DFT results

## bilayer α-In<sub>2</sub>Se<sub>3</sub> with oppositely polarized layers (tetrahedral sides inward) sliding from AcBbA BcCaB into AcBbA CaAbC registry, under 1 GPa of vertical compressive stress, atomic planes lettered upward, capitals mark anions
LDA results
remark: not checked against measurements
2D stiffness coefficient C11 of a single layer: 71.7 N/m
2D stiffness coefficient C12 of a single layer: 30.3 N/m

## R-stacked bilayer WSe<sub>2</sub> sliding from the AbA BcB to the AbA CaC configuration, under -4% biaxial strain, stacking listed bottom to top, anions in uppercase
LDA results
remark: not checked against measurements
2D stiffness coefficient C11 of a single layer: 184.3 N/m
2D stiffness coefficient C12 of a single layer: 30.7 N/m

## a parallel bilayer of InSe sliding from AbbA BccB to AbbA CaaC stacking, at +1% biaxial strain, sites lettered from the bottom, anions in capitals
LDA results
remark: not checked against measurements
2D stiffness coefficient C11 of a single layer: 54.0 N/m
2D stiffness coefficient C12 of a single layer: 14.4 N/m

## bilayer BN (0° twist, sliding from Ab Bc to Ab Ca), under 2 GPa of vertical compressive stress, atomic planes lettered upward, capitals mark anions
LDA results
remark: not checked against measurements
2D stiffness coefficient C11 of a single layer: 299.1 N/m
2D stiffness coefficient C12 of a single layer: 70.7 N/m